Computed values

## Ba12Zn5In in Immm, no. 71
r²SCAN results
Ba 5d partial density of states at the Fermi level per eV per Ba atom: 0.88
Zn 3d partial density of states at the Fermi level per eV per Zn atom: 0.005
In 5s partial density of states at the Fermi level per eV per In atom: 0.040
In 5p partial density of states at the Fermi level per eV per In atom: 1.66

## LaRuGa5 in P4/mmm, no. 123
r²SCAN results
mean ε2 over 800–2500 nm (interband only, no Drude term): 33